First-principles data

Q: What does PBE0@PBE give for a (010)-oriented Ga5P4As surface (Cm) (3.9 Å thin film)?
A: The valence band maximum below the vacuum level is 6.31 eV.